Computed values

Task: estimate the PET-MAD-S 1.6 (machine-learned potential) result for PbBi2Te4 (No. 119).
Answer: formation enthalpy -0.23 eV/atom
Experiment gives PbBi2Te4 (R-3m) a formation enthalpy of -150 kJ/mol.